Relaxed structures from a DFT study of Co(Me-amd)2 adsorbed on Co/Si-terminated CoSi(100) precovered with 20.5 Co per nm²

They can include metastable forms and reference structures, such as a clean host or a free molecule. Learned potentials proposed many of the starting structures, and made any amorphous part.

A slab (C8Co97H18N4Si64, net moment 51.6 μB), relaxed in rev-vdW-DF2 with the first 64 atoms held:
191
Lattice="12.4992 0 0 0 12.4992 0 0 0 27.5" pbc="T T F"
Co 0 2.219 6
Co 6.25 2.219 6
Co 3.125 5.344 6
Co 9.374 5.344 6
Co 0 8.469 6
Co 6.25 8.469 6
Co 3.125 11.594 6
Co 9.374 11.594 6
Si 0.983 0 6.055
Si 7.232 0 6.055
Si 4.107 3.125 6.055
Si 10.357 3.125 6.055
Si 0.983 6.25 6.055
Si 7.232 6.25 6.055
Si 4.107 9.374 6.055
Si 10.357 9.374 6.055
Si 4.687 0.58 6.874
Si 10.937 0.58 6.874
Co 2.468 1.562 6.929
Co 8.718 1.562 6.929
Si 1.562 3.704 6.874
Si 7.812 3.704 6.874
Co 5.593 4.687 6.929
Co 11.842 4.687 6.929
Si 4.687 6.829 6.874
Si 10.937 6.829 6.874
Co 2.468 7.812 6.929
Co 8.718 7.812 6.929
Si 1.562 9.954 6.874
Si 7.812 9.954 6.874
Co 5.593 10.937 6.929
Co 11.842 10.937 6.929
Co 4.687 2.468 8.21
Co 10.937 2.468 8.21
Co 1.562 5.593 8.21
Co 7.812 5.593 8.21
Co 4.687 8.718 8.21
Co 10.937 8.718 8.21
Co 1.562 11.842 8.21
Co 7.812 11.842 8.21
Si 0.58 1.562 8.264
Si 6.829 1.562 8.264
Si 3.704 4.687 8.264
Si 9.954 4.687 8.264
Si 0.58 7.812 8.264
Si 6.829 7.812 8.264
Si 3.704 10.937 8.264
Si 9.954 10.937 8.264
Co 5.344 0 9.138
Co 11.594 0 9.138
Si 3.125 0.983 9.084
Si 9.374 0.983 9.084
Co 2.219 3.125 9.138
Co 8.469 3.125 9.138
Si 0 4.107 9.084
Si 6.25 4.107 9.084
Co 5.344 6.25 9.138
Co 11.594 6.25 9.138
Si 3.125 7.232 9.084
Si 9.374 7.232 9.084
Co 2.219 9.374 9.138
Co 8.469 9.374 9.138
Si 0 10.357 9.084
Si 6.25 10.357 9.084
Co 0 2.217 10.423
Co 6.254 2.216 10.421
Co 3.127 5.337 10.423
Co 9.384 5.344 10.428
Co 0.004 8.463 10.426
Co 6.254 8.462 10.424
Co 3.125 11.588 10.42
Co 9.379 11.588 10.423
Si 4.114 3.125 10.469
Si 10.363 3.128 10.477
Si 0.992 6.246 10.476
Si 7.24 6.249 10.476
Si 4.113 9.368 10.473
Si 10.369 9.375 10.477
Si 0.985 12.494 10.473
Si 7.24 12.498 10.472
Si 4.676 0.574 11.288
Si 10.924 0.571 11.301
Co 2.475 1.553 11.335
Co 8.726 1.558 11.343
Si 1.547 3.703 11.295
Si 7.803 3.703 11.291
Co 5.604 4.684 11.342
Si 4.672 6.821 11.3
Si 10.937 6.821 11.31
Co 2.489 7.803 11.338
Si 1.545 9.943 11.306
Si 7.802 9.946 11.293
Co 5.601 10.928 11.34
Co 11.85 4.687 11.357
Co 8.736 7.804 11.35
Co 11.855 10.932 11.362
Co 4.707 2.469 12.598
Co 10.947 2.462 12.61
Co 1.579 5.599 12.62
Co 7.841 5.591 12.613
Co 4.702 8.705 12.611
Co 10.97 8.712 12.617
Co 1.576 11.841 12.608
Co 7.83 11.836 12.607
Si 0.592 1.51 12.693
Si 6.847 1.514 12.702
Si 3.722 4.644 12.699
Si 9.99 4.645 12.734
Si 0.624 7.758 12.693
Si 6.853 7.758 12.704
Si 3.722 10.881 12.689
Si 9.98 10.884 12.71
Co 5.29 0 13.487
Co 11.524 0.001 13.515
Si 3.161 1.016 13.533
Co 2.169 3.112 13.477
Co 8.397 3.128 13.485
Co 5.286 6.252 13.504
Co 11.582 6.266 13.549
Co 2.17 9.381 13.495
Co 8.409 9.375 13.491
Si 6.271 10.389 13.549
Si 9.381 1.018 13.569
Si 0.055 4.171 13.583
Si 6.274 4.152 13.554
Si 3.122 7.289 13.613
Si 9.43 7.27 13.554
Si 0.031 10.448 13.662
Co 0.057 8.487 14.743
Co 0.047 2.229 14.787
Co 6.307 2.242 14.808
Co 3.177 5.341 14.79
Co 9.461 5.389 14.829
Co 6.309 8.472 14.806
Co 3.198 11.61 14.777
Co 9.44 11.594 14.812
Co 10.252 3.035 14.976
Co 4.047 3.066 14.984
Co 7.176 6.194 15.007
Co 4.036 9.299 15
Co 10.31 9.334 14.955
Co 7.168 12.434 14.99
Co 0.914 12.468 14.981
Co 0.884 6.098 15.255
Co 2.393 1.571 15.613
Co 8.548 1.618 15.648
Co 11.647 4.646 15.614
Co 5.476 4.737 15.622
Co 8.614 7.885 15.593
Co 5.454 10.984 15.606
Co 4.71 0.769 15.697
Co 10.879 0.827 15.676
Co 1.591 3.825 15.654
Co 7.826 3.916 15.685
Co 4.663 7.026 15.671
Co 2.292 7.914 15.719
Co 1.54 10.249 15.66
Co 7.773 10.162 15.673
Co 10.973 7.05 15.786
Co 11.653 11.074 15.849
C 0.714 6.329 17.265
Co 0.338 8.771 17.268
N 11.935 7.065 17.434
N 1.691 7.412 17.423
N 1.242 10.49 17.513
N 11.517 10.18 17.59
C 12.493 11.164 17.712
H 1.865 4.614 17.932
H 0.099 4.377 17.991
H 9.583 9.487 17.98
H 3.252 10.283 18.061
C 0.904 5.112 18.157
H 0.611 0.634 18.291
H 9.807 11.212 18.327
H 2.599 11.906 18.32
H 3.267 6.425 18.449
C 10.291 10.225 18.383
C 2.362 10.831 18.393
H 11.382 0.313 18.528
C 2.655 7.339 18.53
H 3.329 8.201 18.48
C 11.143 6.797 18.65
H 10.256 7.442 18.64
C 12.384 12.368 18.597
H 10.797 5.751 18.676
H 0.908 5.364 19.234
H 10.517 9.986 19.438
H 2.134 10.578 19.444
H 2.142 7.34 19.509
H 11.723 7.007 19.566
H 0.076 12.099 19.654

A slab (C8Co97H18N4Si64, net moment 55 μB), relaxed in rev-vdW-DF2 with the first 64 atoms held:
191
Lattice="12.4992 0 0 0 12.4992 0 0 0 27.5" pbc="T T F"
Co 0 2.219 6
Co 6.25 2.219 6
Co 3.125 5.344 6
Co 9.374 5.344 6
Co 0 8.469 6
Co 6.25 8.469 6
Co 3.125 11.594 6
Co 9.374 11.594 6
Si 0.983 0 6.055
Si 7.232 0 6.055
Si 4.107 3.125 6.055
Si 10.357 3.125 6.055
Si 0.983 6.25 6.055
Si 7.232 6.25 6.055
Si 4.107 9.374 6.055
Si 10.357 9.374 6.055
Si 4.687 0.58 6.874
Si 10.937 0.58 6.874
Co 2.468 1.562 6.929
Co 8.718 1.562 6.929
Si 1.562 3.704 6.874
Si 7.812 3.704 6.874
Co 5.593 4.687 6.929
Co 11.842 4.687 6.929
Si 4.687 6.829 6.874
Si 10.937 6.829 6.874
Co 2.468 7.812 6.929
Co 8.718 7.812 6.929
Si 1.562 9.954 6.874
Si 7.812 9.954 6.874
Co 5.593 10.937 6.929
Co 11.842 10.937 6.929
Co 4.687 2.468 8.21
Co 10.937 2.468 8.21
Co 1.562 5.593 8.21
Co 7.812 5.593 8.21
Co 4.687 8.718 8.21
Co 10.937 8.718 8.21
Co 1.562 11.842 8.21
Co 7.812 11.842 8.21
Si 0.58 1.562 8.264
Si 6.829 1.562 8.264
Si 3.704 4.687 8.264
Si 9.954 4.687 8.264
Si 0.58 7.812 8.264
Si 6.829 7.812 8.264
Si 3.704 10.937 8.264
Si 9.954 10.937 8.264
Co 5.344 0 9.138
Co 11.594 0 9.138
Si 3.125 0.983 9.084
Si 9.374 0.983 9.084
Co 2.219 3.125 9.138
Co 8.469 3.125 9.138
Si 0 4.107 9.084
Si 6.25 4.107 9.084
Co 5.344 6.25 9.138
Co 11.594 6.25 9.138
Si 3.125 7.232 9.084
Si 9.374 7.232 9.084
Co 2.219 9.374 9.138
Co 8.469 9.374 9.138
Si 0 10.357 9.084
Si 6.25 10.357 9.084
Co 0 2.215 10.418
Co 6.258 2.217 10.424
Co 3.119 5.336 10.425
Co 9.379 5.34 10.425
Co 0 8.461 10.423
Co 6.251 8.465 10.423
Co 3.137 11.588 10.421
Co 9.378 11.592 10.424
Si 7.245 0.005 10.478
Si 4.115 3.124 10.469
Si 10.365 3.126 10.48
Si 0.982 6.241 10.483
Si 7.238 6.249 10.472
Si 4.113 9.372 10.474
Si 10.362 9.373 10.472
Si 0.995 12.488 10.457
Si 4.687 0.575 11.295
Si 10.917 0.57 11.305
Co 2.495 1.558 11.332
Si 1.543 3.697 11.311
Si 7.806 3.696 11.304
Co 5.595 4.681 11.342
Si 4.669 6.822 11.29
Si 10.925 6.816 11.306
Co 2.471 7.799 11.348
Co 8.722 7.809 11.344
Si 1.553 9.938 11.293
Si 7.8 9.954 11.291
Co 5.607 10.935 11.343
Co 11.854 10.931 11.34
Co 8.741 1.557 11.362
Co 11.856 4.677 11.367
Si 0.61 1.493 12.611
Co 4.713 2.464 12.605
Co 10.968 2.463 12.615
Co 1.56 5.58 12.631
Co 7.823 5.596 12.605
Co 4.701 8.711 12.61
Co 10.949 8.72 12.603
Co 1.596 11.828 12.584
Co 7.852 11.846 12.616
Si 6.87 1.518 12.708
Si 3.71 4.627 12.705
Si 9.977 4.632 12.71
Si 0.591 7.758 12.709
Si 6.842 7.762 12.714
Si 3.737 10.886 12.703
Si 9.988 10.904 12.713
Co 5.309 0.016 13.508
Co 11.561 0.013 13.504
Co 2.153 3.133 13.533
Co 8.412 3.126 13.509
Si 6.275 4.148 13.548
Co 5.264 6.241 13.486
Co 11.529 6.25 13.514
Co 2.169 9.373 13.5
Co 8.403 9.383 13.484
Si 0.028 10.398 13.55
Si 6.285 10.414 13.547
Si 3.152 1.027 13.553
Si 3.146 7.255 13.557
Si 9.391 7.286 13.563
Si 9.431 1.072 13.672
Si 0.015 4.168 13.714
Co 0.124 2.098 14.695
Co 6.324 2.239 14.808
Co 3.126 5.311 14.81
Co 9.429 5.377 14.79
Co 0.081 8.492 14.812
Co 6.298 8.523 14.811
Co 3.228 11.606 14.806
Co 9.486 11.618 14.816
Co 7.251 0.009 14.992
Co 4.054 3.045 14.993
Co 10.372 3.132 14.967
Co 0.905 6.181 15.013
Co 7.151 6.237 14.984
Co 4.05 9.335 15.007
Co 10.278 9.355 14.97
Co 0.977 12.354 14.965
Co 2.351 1.576 15.615
Co 5.445 4.758 15.597
Co 2.363 7.85 15.61
Co 8.55 7.921 15.63
Co 11.768 10.926 15.64
Co 5.521 11.024 15.609
Co 4.693 0.784 15.695
Co 7.753 3.991 15.652
Co 4.68 7.023 15.664
Co 10.854 7.16 15.666
Co 1.605 10.125 15.72
Co 7.832 10.198 15.675
Co 11.042 0.731 15.79
Co 8.625 1.746 15.803
Co 1.469 3.817 15.842
Co 11.611 4.959 15.848
Co 11.785 2.761 16.767
N 11.06 1.119 17.733
N 8.758 1.53 17.727
H 6.684 1.791 17.746
H 3.559 3.911 17.74
N 1.516 4.339 17.715
H 0.493 0.308 17.818
N 11.707 4.502 17.793
H 9.628 4.52 17.972
C 9.864 1.29 18.4
C 2.826 4.438 18.363
C 0.432 4.684 18.39
H 3.156 5.489 18.444
C 12.161 0.506 18.507
C 7.503 1.702 18.468
C 10.499 4.809 18.573
H 10.411 5.888 18.788
H 11.854 12.044 18.952
H 7.294 0.837 19.119
H 7.514 2.622 19.081
H 0.034 1.169 19.308
H 2.823 3.973 19.363
H 10.475 4.249 19.525
C 0.482 5.293 19.762
H 12.396 6.224 19.768
C 9.852 1.176 19.903
H 1.503 5.527 20.074
H 9.729 0.123 20.206
H 10.793 1.532 20.338
H 9.028 1.746 20.343
H 0.031 4.625 20.513

A slab (C8Co97H18N4Si64, net moment 51.6 μB), relaxed in rev-vdW-DF2 with the first 64 atoms held:
191
Lattice="12.4992 0 0 0 12.4992 0 0 0 27.5" pbc="T T F"
Co 0 2.219 6
Co 6.25 2.219 6
Co 3.125 5.344 6
Co 9.374 5.344 6
Co 0 8.469 6
Co 6.25 8.469 6
Co 3.125 11.594 6
Co 9.374 11.594 6
Si 0.983 0 6.055
Si 7.232 0 6.055
Si 4.107 3.125 6.055
Si 10.357 3.125 6.055
Si 0.983 6.25 6.055
Si 7.232 6.25 6.055
Si 4.107 9.374 6.055
Si 10.357 9.374 6.055
Si 4.687 0.58 6.874
Si 10.937 0.58 6.874
Co 2.468 1.562 6.929
Co 8.718 1.562 6.929
Si 1.562 3.704 6.874
Si 7.812 3.704 6.874
Co 5.593 4.687 6.929
Co 11.842 4.687 6.929
Si 4.687 6.829 6.874
Si 10.937 6.829 6.874
Co 2.468 7.812 6.929
Co 8.718 7.812 6.929
Si 1.562 9.954 6.874
Si 7.812 9.954 6.874
Co 5.593 10.937 6.929
Co 11.842 10.937 6.929
Co 4.687 2.468 8.21
Co 10.937 2.468 8.21
Co 1.562 5.593 8.21
Co 7.812 5.593 8.21
Co 4.687 8.718 8.21
Co 10.937 8.718 8.21
Co 1.562 11.842 8.21
Co 7.812 11.842 8.21
Si 0.58 1.562 8.264
Si 6.829 1.562 8.264
Si 3.704 4.687 8.264
Si 9.954 4.687 8.264
Si 0.58 7.812 8.264
Si 6.829 7.812 8.264
Si 3.704 10.937 8.264
Si 9.954 10.937 8.264
Co 5.344 0 9.138
Co 11.594 0 9.138
Si 3.125 0.983 9.084
Si 9.374 0.983 9.084
Co 2.219 3.125 9.138
Co 8.469 3.125 9.138
Si 0 4.107 9.084
Si 6.25 4.107 9.084
Co 5.344 6.25 9.138
Co 11.594 6.25 9.138
Si 3.125 7.232 9.084
Si 9.374 7.232 9.084
Co 2.219 9.374 9.138
Co 8.469 9.374 9.138
Si 0 10.357 9.084
Si 6.25 10.357 9.084
Co 0.009 2.212 10.419
Co 6.256 2.221 10.424
Co 3.129 5.341 10.426
Co 9.383 5.339 10.421
Co 0.004 8.463 10.421
Co 6.253 8.465 10.423
Co 3.126 11.59 10.423
Co 9.375 11.591 10.423
Si 7.238 0.01 10.48
Si 4.117 3.127 10.476
Si 10.367 3.113 10.461
Si 0.99 6.248 10.476
Si 7.243 6.253 10.469
Si 4.112 9.376 10.471
Si 10.364 9.369 10.473
Si 0.988 12.492 10.472
Si 4.682 0.581 11.292
Si 10.918 0.559 11.306
Co 2.483 1.554 11.339
Si 1.555 3.698 11.295
Si 7.802 3.692 11.304
Co 5.602 4.689 11.347
Co 11.863 4.683 11.342
Si 4.674 6.828 11.294
Si 10.93 6.817 11.311
Co 2.472 7.807 11.348
Si 1.548 9.944 11.297
Si 7.798 9.955 11.291
Co 5.599 10.935 11.338
Co 8.72 1.557 11.367
Co 8.734 7.809 11.355
Co 11.85 10.928 11.352
Co 10.975 2.444 12.576
Co 4.72 2.473 12.613
Co 1.585 5.588 12.617
Co 7.835 5.59 12.595
Co 4.698 8.721 12.606
Co 10.965 8.709 12.607
Co 1.573 11.829 12.611
Co 7.834 11.849 12.61
Si 0.607 1.493 12.686
Si 3.734 4.643 12.718
Si 9.988 4.611 12.655
Si 0.595 7.756 12.718
Si 6.857 7.768 12.697
Si 3.72 10.885 12.709
Si 9.981 10.897 12.702
Si 6.861 1.535 12.765
Co 5.282 0.001 13.48
Co 11.536 0.01 13.541
Si 3.163 1.018 13.538
Co 2.174 3.117 13.489
Co 8.411 3.146 13.534
Co 5.285 6.273 13.503
Co 2.147 9.369 13.506
Co 8.405 9.407 13.491
Si 9.413 1.043 13.638
Si 0.02 4.14 13.563
Si 6.289 4.176 13.559
Co 11.542 6.256 13.551
Si 3.15 7.28 13.56
Si 9.424 7.308 13.602
Si 0.02 10.379 13.574
Si 6.27 10.419 13.553
Co 9.43 5.33 14.663
Co 0.111 2.187 14.777
Co 3.22 5.384 14.83
Co 0.031 8.429 14.842
Co 6.28 8.502 14.768
Co 3.182 11.624 14.816
Co 9.445 11.568 14.788
Co 6.363 2.356 14.886
Co 10.394 3.03 14.875
Co 7.192 0.026 14.962
Co 4.068 3.115 14.998
Co 0.947 6.175 15.001
Co 7.201 6.228 14.955
Co 4.038 9.341 15.006
Co 10.314 9.271 14.979
Co 0.928 12.427 15.012
Co 4.734 0.832 15.646
Co 2.4 1.598 15.606
Co 5.537 4.766 15.639
Co 2.357 7.864 15.634
Co 8.482 8.001 15.594
Co 11.718 10.971 15.61
Co 5.459 11.053 15.611
Co 8.565 1.712 15.704
Co 1.612 3.871 15.659
Co 11.776 4.72 15.676
Co 4.697 7.052 15.711
Co 1.554 10.132 15.692
Co 7.748 10.235 15.669
Co 10.965 0.745 15.84
Co 10.761 6.893 15.836
Co 7.966 4.078 15.862
Co 10.08 3.124 17.309
C 10.226 5.611 17.328
N 9.004 4.768 17.362
H 10.717 7.804 17.359
N 8.929 1.535 17.549
N 11.259 4.623 17.514
N 11.173 1.541 17.599
C 10.077 0.691 17.69
H 0.707 1.905 17.929
C 10.297 6.942 18.028
H 7.018 2.063 18.225
H 9.197 11.298 18.163
H 0.196 0.262 18.346
H 9.314 7.315 18.342
C 12.389 1.319 18.373
H 0.316 5.742 18.434
H 7.622 5.98 18.448
H 10.953 11.357 18.393
H 7.414 0.353 18.457
C 7.826 1.374 18.501
H 0.486 3.981 18.51
C 8.143 5.011 18.536
C 10.026 11.935 18.505
H 7.372 4.231 18.585
C 12.26 4.8 18.569
H 10.994 6.955 18.88
H 12.232 1.631 19.421
H 8.162 1.587 19.533
H 8.728 4.992 19.475
H 11.79 4.789 19.57
H 9.879 12.162 19.578

A slab (C8Co97H18N4Si64, net moment 55 μB), relaxed in rev-vdW-DF2 with the first 64 atoms held:
191
Lattice="12.4992 0 0 0 12.4992 0 0 0 27.5" pbc="T T F"
Co 0 2.219 6
Co 6.25 2.219 6
Co 3.125 5.344 6
Co 9.374 5.344 6
Co 0 8.469 6
Co 6.25 8.469 6
Co 3.125 11.594 6
Co 9.374 11.594 6
Si 0.983 0 6.055
Si 7.232 0 6.055
Si 4.107 3.125 6.055
Si 10.357 3.125 6.055
Si 0.983 6.25 6.055
Si 7.232 6.25 6.055
Si 4.107 9.374 6.055
Si 10.357 9.374 6.055
Si 4.687 0.58 6.874
Si 10.937 0.58 6.874
Co 2.468 1.562 6.929
Co 8.718 1.562 6.929
Si 1.562 3.704 6.874
Si 7.812 3.704 6.874
Co 5.593 4.687 6.929
Co 11.842 4.687 6.929
Si 4.687 6.829 6.874
Si 10.937 6.829 6.874
Co 2.468 7.812 6.929
Co 8.718 7.812 6.929
Si 1.562 9.954 6.874
Si 7.812 9.954 6.874
Co 5.593 10.937 6.929
Co 11.842 10.937 6.929
Co 4.687 2.468 8.21
Co 10.937 2.468 8.21
Co 1.562 5.593 8.21
Co 7.812 5.593 8.21
Co 4.687 8.718 8.21
Co 10.937 8.718 8.21
Co 1.562 11.842 8.21
Co 7.812 11.842 8.21
Si 0.58 1.562 8.264
Si 6.829 1.562 8.264
Si 3.704 4.687 8.264
Si 9.954 4.687 8.264
Si 0.58 7.812 8.264
Si 6.829 7.812 8.264
Si 3.704 10.937 8.264
Si 9.954 10.937 8.264
Co 5.344 0 9.138
Co 11.594 0 9.138
Si 3.125 0.983 9.084
Si 9.374 0.983 9.084
Co 2.219 3.125 9.138
Co 8.469 3.125 9.138
Si 0 4.107 9.084
Si 6.25 4.107 9.084
Co 5.344 6.25 9.138
Co 11.594 6.25 9.138
Si 3.125 7.232 9.084
Si 9.374 7.232 9.084
Co 2.219 9.374 9.138
Co 8.469 9.374 9.138
Si 0 10.357 9.084
Si 6.25 10.357 9.084
Co 0.002 2.216 10.423
Co 6.255 2.213 10.425
Co 3.127 5.341 10.423
Co 9.377 5.334 10.425
Co 0.008 8.467 10.425
Co 6.251 8.461 10.42
Co 3.135 11.596 10.427
Co 9.381 11.59 10.416
Si 0.993 0.004 10.473
Si 7.239 0 10.47
Si 4.115 3.121 10.475
Si 10.359 3.12 10.476
Si 7.239 6.24 10.469
Si 0.989 6.254 10.472
Si 4.117 9.381 10.474
Si 10.367 9.369 10.467
Si 4.685 0.57 11.318
Si 10.921 0.575 11.296
Si 1.549 3.705 11.289
Si 7.801 3.685 11.312
Co 11.846 4.684 11.343
Si 4.674 6.825 11.291
Si 10.927 6.821 11.293
Co 2.478 7.816 11.345
Co 8.733 7.8 11.339
Si 7.792 9.938 11.293
Si 1.56 9.954 11.297
Co 11.864 10.931 11.335
Co 2.482 1.56 11.352
Co 8.723 1.554 11.363
Co 5.603 4.677 11.35
Co 5.603 10.936 11.361
Co 4.71 2.464 12.614
Co 10.938 2.461 12.613
Co 1.58 5.603 12.605
Co 7.833 5.585 12.604
Co 4.72 8.723 12.605
Co 10.964 8.712 12.604
Co 1.59 11.848 12.61
Co 7.845 11.818 12.579
Si 0.599 1.518 12.7
Si 6.853 1.498 12.72
Si 3.724 4.643 12.709
Si 9.965 4.626 12.711
Si 0.608 7.771 12.719
Si 6.855 7.762 12.681
Si 3.743 10.905 12.714
Si 9.984 10.88 12.664
Co 11.548 0.001 13.487
Co 2.141 3.143 13.486
Si 0.024 4.163 13.542
Co 5.284 6.259 13.486
Co 11.529 6.251 13.499
Si 3.16 7.295 13.549
Si 9.405 7.261 13.549
Co 2.178 9.399 13.511
Co 8.422 9.374 13.495
Co 5.292 0.025 13.57
Si 3.149 1.039 13.588
Si 9.392 1.021 13.623
Co 8.388 3.121 13.551
Si 6.281 4.145 13.57
Si 0.034 10.406 13.551
Si 6.256 10.423 13.646
Co 6.284 2.214 14.817
Co 0.028 2.259 14.781
Co 9.419 5.337 14.817
Co 3.178 5.395 14.803
Co 6.358 8.438 14.783
Co 0.08 8.513 14.824
Co 9.525 11.526 14.775
Co 3.183 11.603 14.799
Co 7.328 12.343 14.92
Co 4.034 3.111 14.95
Co 10.296 3.081 14.987
Co 0.924 6.246 14.996
Co 7.183 6.174 14.961
Co 10.31 9.282 14.998
Co 4.143 9.383 14.973
Co 0.925 12.45 15.003
Co 2.24 1.711 15.613
Co 11.735 4.743 15.61
Co 5.448 4.773 15.609
Co 8.618 7.831 15.614
Co 2.394 7.923 15.609
Co 11.761 10.954 15.639
Co 10.982 0.748 15.674
Co 1.538 3.962 15.683
Co 10.957 7.012 15.696
Co 4.691 7.052 15.676
Co 7.84 10.115 15.682
Co 1.582 10.175 15.713
Co 4.449 0.902 15.815
Co 8.665 1.647 15.774
Co 7.755 3.913 15.837
Co 5.465 11.165 15.795
Co 6.607 0.95 16.747
N 8.297 1.494 17.724
N 5.151 11.027 17.705
H 8.974 12.011 17.747
N 4.862 0.828 17.764
N 7.893 3.793 17.767
H 7.605 5.862 17.796
H 5.744 9.027 17.754
H 4.765 2.907 17.966
C 8.184 2.682 18.418
C 5.167 9.725 18.374
C 4.753 12.095 18.372
C 8.868 0.344 18.454
C 7.78 5.051 18.513
H 4.149 9.31 18.475
C 4.501 2.018 18.553
H 3.416 2.066 18.752
H 9.869 0.577 18.856
H 8.705 5.28 19.068
H 6.928 5.031 19.216
H 8.219 0.009 19.283
H 5.641 9.781 19.369
H 5.048 2.049 19.513
H 3.253 0.122 19.805
C 4.171 12.018 19.755
C 8.43 2.672 19.902
H 3.922 10.991 20.034
H 9.513 2.629 20.105
H 7.979 1.789 20.372
H 8.032 3.567 20.389
H 4.866 12.424 20.508
